First-principles data

According to GGA-PBEsol, Ta2AlLuO8 (space group #44) has a static ε_r of 91.9.
At the LDA level, AlGa2BAs4 (space group #111) shows a minimum optical phonon frequency ω_min at the Γ point (imaginary modes negative) of 79.96 cm-1.
According to GGA-PBEsol, SnPd5 (space group #155) has a B_0 of 188 GPa.
According to HSEsol+SOC, Zn3CaTe4 (space group #6) has a calculated direct gap E_g,dir of 1.561 eV.
According to GGA-PBEsol, AgCa2Sb (space group #225) (remark: without LO-TO splitting) has an ω_max(Γ) of 174 cm-1.
At the r2SCAN+rVV10+SOC level, TlLiI2 (space group #63) (remark: doubtful) shows a CBM effective mass of 0.49 m0.
At the GGA-PBEsol level, Sc2YLa5O12 (space group #1) shows a static ε_r of 17.9.
At the GGA-PBEsol level, PtIrScMg (space group #216) shows an isotropically averaged Drude plasma energy of 3.455 eV, a direction-averaged ρλ of 25.68 10⁻¹⁶ Ω m² and a Poisson's ratio (Voigt–Reuss–Hill average) of 0.401.
At the HSE level, cuprite Cu2O shows a calculated direct gap E_g,dir of 2.030 eV. When it is measured, the band gap is 2.1 eV (cuprite).
According to GGA-PBEsol, Ti2MoAl (space group P4/mmm) has a density of states within about 0.2 eV of the Fermi energy of 0.658 states/eV per atom, a mean Fermi velocity ⟨v_F⟩ of 3.577 10⁵ m/s, a G_VRH of 63.86 GPa, a VRH-averaged elastic modulus E of 167.2 GPa, an elastic modulus C11 of 245.0 GPa and an elastic modulus C12 of 109.3 GPa.
According to GGA-PBEsol, PbSi3Ge4 (space group R3m) has a calculated energy band gap of 0.00 eV.
According to GGA-PBEsol, K2NaLiSSe (space group Pmm2) (-0.5% biaxial strain in the (100) plane) has a volume per atom of 24.6 Å3/atom.